* orthorhombic As2 Au5 Ti2 (space group Cmcm, No. 63): r2SCAN+rVV10 average volume per atom 17.6 Å^3/atom
* tetragonal Pt1 Sn3 Ta2 (space group I4/mmm, No. 139): r2SCAN average volume per atom 20.5 Å^3/atom
* triclinic Fe17 O32 Ti6 (space group P1, No. 1): r2SCAN+U calculated energy band gap 1.09 eV
* orthorhombic Ag1 O5 Sm1 U1 (space group Pbca, No. 61): r2SCAN density ρ 8.12 g/cm3, signed distance to the hull of all other phases (positive above) 33 meV/atom
* rhombohedral Sc1 Si3 Y3 (space group R3c, No. 161): r2SCAN average volume per atom 23.1 Å^3/atom
* orthorhombic Ac1 O3 V1 (space group Imma, No. 74): r2SCAN+U calculated energy band gap 1.30 eV
* NaAl2Sb2O6F (space group R32): r2SCAN average volume per atom 16.0 Å^3/atom
* orthorhombic Cu2 La1 O4 Sr1 (space group Pmma, No. 51): HSE06 average volume per atom 15.1 Å^3/atom
* rhombohedral Ga1 Ni1 O3 (space group R3c, No. 161): r2SCAN+U maximum atomic magnetic moment μ_max 1.17 μB, μ_0M 0.25 T, spin polarization ratio at the Fermi energy (absolute value) 100 %, energetic preference for ferromagnetism over the lowest-lying alternative ordering 60 meV per magnetic atom
* triclinic Bi1 Cu1 Ni2 O6 (space group P-1, No. 2): r2SCAN+U+rVV10 maximum atomic magnetic moment μ_max 1.60 μB, μ_0M 0.11 T, energetic preference for ferromagnetism over the lowest-lying alternative ordering -19 meV per magnetic atom
* monoclinic Cr1 Mo1 N4 Y1 (space group Pc, No. 7): r2SCAN calculated minimum direct energy gap 0.12 eV
* B2 ScCu (space group Pm-3m): r2SCAN modulus of rigidity (G) 45 GPa, elastic modulus 116 GPa
* rhombohedral Al1 Ir1 Mg1 Na1 O6 (space group R3, No. 146): HSE06 calculated minimum direct energy gap 1.95 eV
* orthorhombic In1 Pd3 Si4 (space group Imm2, No. 44): r2SCAN E_form -0.32 eV atom⁻¹
* CeRe4Al2 (space group Cmmm): r2SCAN magnetic moment 0.00 Bohr magnetons per atom
* monoclinic O7 Si2 V3 (space group C2/m, No. 12): r2SCAN+U modulus of rigidity (G) 46 GPa, elastic modulus 115 GPa
* tetragonal Fe3 H1 (space group I4/mmm, No. 139): r2SCAN modulus of rigidity (G) 73 GPa, elastic modulus 193 GPa
* monoclinic molybdenum pentoxide (space group C2/c, No. 15): r2SCAN+U E_form -1.93 eV atom⁻¹
* hexagonal B1 Mn2 N1 (space group P-6m2, No. 187), double counting: fixed, bands: pbesol, kelvin: 600: PBEsol+DMFT at 600 K with a fixed double counting magnetic-ion contribution to the states at the poorer edge of the DMFT gap (0 if there is no gap or a wide band sets it) 0.00 %
* monoclinic O4 Si1 Sn2 (space group P2, No. 3): r2SCAN+rVV10 calculated minimum direct energy gap 0.32 eV
* MgPNS2 (space group P-3): r2SCAN+rVV10 average volume per atom 17.5 Å^3/atom
* monoclinic Bi1 Sc2 Se5 (space group C2/m, No. 12): r2SCAN+rVV10 E_form -1.29 eV atom⁻¹
* tetragonal As2 Ba4 Cr4 Hf1 O8 Sc2 V2 (space group P4/mmm, No. 123): r2SCAN calculated energy band gap 0.00 eV
* Hf8Ta4C7N4 (space group P3m1): r2SCAN average volume per atom 12.2 Å^3/atom